crystal & space group & method & L* value & a* value & CIELAB b* (+ yellow, − blue) & chroma (C*$_{ab}$) \\
\hline
ScMg$_2$Ru & Immm, #71 & DFT (r2SCAN) & 79 & 0.00 & -1 & 1 \\
HoAg2In & Fm-3m & DFT (r2SCAN) & 81 & -4 & 8 & 9 \\
VCo$_6$Ga & P4/mmm, #123 & DFT (r2SCAN) & 84 & -1 & 6 & 6 \\
VZn & Cmme, #67 & DFT (r2SCAN) & 79 & -2 & -2 & 3 \\
La$_4$Ni$_2$Ag$_3$ & P2/m, #10 & DFT (r2SCAN) & 78 & -2 & 8 & 8 \\
MnFeB & Cmcm, #63 & DFT (r2SCAN) & 80 & 0.00 & 5 & 5 \\
La$_2$Ni$_2$Zn & P4/mbm, #127 & DFT (r2SCAN) & 82 & -1 & 1 & 1 \\
KPt$_5$Ge$_2$ & Immm, #71 & DFT (r2SCAN) & 79 & 1 & -2 & 3 \\